Calculated properties

Compound & Space group & Theory & Result \\
\hline
NaFeVS3 & P21/m & r2SCAN meta-GGA & magnetic moment 0.00 μB/atom \\
CuY$_{3}$S$_{2}$ & Immm & r2SCAN meta-GGA & nearest neighbours (Y–S) 2.77 Å; nearest neighbours (Y–Cu) 2.80 Å \\
C$_{12}$H$_{12}$Cu$_{2}$N$_{2}$O$_{10}$ & P$\bar{1}$ & r²SCAN+rVV10 & gap slope with pressure -33.2 meV/GPa; calculated gap slope with log volume 0.83 eV; calculated least direct gap slope with log volume 0.84 eV; log moment slope with log volume 0.00; hydrostatic bulk modulus 24.9 GPa \\
Au$_{6}$La$_{2}$Ba & P6/mmm & r2SCAN meta-GGA & states at Fermi level with spin-orbit coupling 0.59 per eV per atom \\
SrCa3GeSi3 & Pmm2 & r2SCAN meta-GGA & states at the Fermi level 0.35 per eV per atom \\
FrP$_{3}$O$_{8}$ & P$\bar{3}$ & r²SCAN + spin-orbit coupling & valence spin splitting 0.00 meV; valence spin splitting coefficient α 0.00 eV Å; conduction spin splitting 0.00 meV; conduction spin splitting coefficient α 0.00 eV Å \\
PbNaClF$_{2}$ & Cmcm & r2SCAN meta-GGA & energy above hull 25 meV/atom; cohesive energy 3.77 eV/atom; density 5.32 g/cm³; formation energy with spin-orbit coupling -2.306 eV/atom \\
Sn$_{2}$Ir$_{2}$Ce & P4/nmm & r2SCAN meta-GGA & nearest neighbours (Ir–Sn) 2.57 Å; nearest neighbours (Ce–Ir) 3.40 Å \\
Fe3AlGe & R-3m & r2SCAN meta-GGA & calculated band gap 0.00 eV \\
Ag$_{3}$Pd$_{3}$Sc$_{2}$ & P6$_{3}$/mmc & r2SCAN meta-GGA & states at the Fermi level per eV per atom of its element (Sc 3d) 0.66; states at the Fermi level per eV per atom of its element (Pd 4d) 0.21; states at the Fermi level per eV per atom of its element (Ag 4d) 0.071 \\
SnHgCu$_{2}$Te$_{2}$S$_{2}$ & Fmm2 & r²SCAN+rVV10 & elastic constant (C11) 102 GPa; elastic constant (C12) 30.5 GPa; elastic constant (C13) 49.3 GPa; elastic constant (C22) 90.8 GPa; elastic constant (C23) 52.3 GPa; elastic constant (C33) 79.1 GPa \\
Ta4BP & P4/mcc & r2SCAN meta-GGA & states at the Fermi level per eV per atom of its element (Ta 5d) 0.42; states at the Fermi level per eV per atom of its element (B 2p) 0.065; states at the Fermi level per eV per atom of its element (P 3p) 0.068 \\
ScMn$_{3}$Bi$_{4}$O$_{12}$ & C2 & r²SCAN+U & electron effective mass 4.00 m_e \\
AuSc & Cmcm & r2SCAN meta-GGA & colour CIELAB (L*) 78; colour CIELAB (a*) 3; colour CIELAB (b*) 16; colour CIELAB (C*) 16 \\
MoOF & P3m1 & r²SCAN+U+rVV10 shifted to the HSE06 gap & refractive index at 589 nm (across c) 2.27; refractive index at 589 nm (along c) 1.98 \\
Au$_{6}$AgHf & C2/m & r2SCAN meta-GGA & reflectance (450 nm) 52 %; reflectance (550 nm) 52 %; reflectance (633 nm) 56 %; reflectance (650 nm) 56 % \\